Computed values

Q: What does RPBE give for H diffusion along the coincidence interface of Mo(110) with β-Si3N4(0001) (matched at 15:2 surface cells, rotated by 19.5°, Si3N4 strained by 3.6% and 1.5%) (remark: the same calculation in r2SCAN missed its lab check; an idealized interface)?
A: The excess energy of H on a substitutional site over the most favorable H configuration there is 1.00 eV and the E(H_i) − E(most stable H state there) is 0.00 eV.